Calculations on MgZnO<sub>2</sub>, Pmc2₁ phase, with 12.5% of Zn replaced by W (2.6 × 10^21 cm^-3) (chemically ordered alloy, neutral supercell dopants, host r2SCAN lattice constants, m site symmetry, SOC neglected) with TASK on r2SCAN geometries (remark: not checked against measurements; the host is distorted throughout the cell; another form is close in energy, and other methods may prefer it; the valence band edge is ill-defined) yield an E − E<sub>VBM</sub> of the second-lowest majority-spin W d level in the conduction band, band average of 7.04 eV, a lower band edge of the next-to-lowest majority-spin W d level inside the conduction band, above E<sub>V</sub> of 5.14 eV, a maximum energy of the second-lowest majority-spin W d level within the conduction band above the VBM of 8.89 eV, an occupation of the second-lowest W-d state within the conduction band (majority-spin channel) of 0.0 % and a fraction of the second-lowest majority-spin W d conduction-band state localized on W of 39 %.